When a W-on-Hf substitution (W_Hf) in HZO (space group No. 7) (polar orthorhombic phase, Hf and Zr in alternate (001) planes, charge -1, spin 3/2, about C1 symmetry, nucleus: Zr with 7 O at 2.05 to 2.29 Å, 3.42 Å from the atom with the most spin) is calculated with PBEsol on HSE06 geometries (remark: not checked against measurements), the ⁹¹Zr quadrupole coupling constant C_Q is 17.4 MHz.
We ran DD-PBE0 on HSE06 geometries on a Ni-on-Zr substitution (Ni_Zr) in monoclinic zirconium dioxide (space group No. 14) (charge +1, spin 1/2, about C1 symmetry, nucleus: Zr with 7 O at 2.04 to 2.26 Å, 4.23 Å from the atom with the most spin) (remark: not checked against measurements; a lower, rearranged state exists) and found that its ⁹¹Zr quadrupole coupling constant C_Q is -30.1 MHz.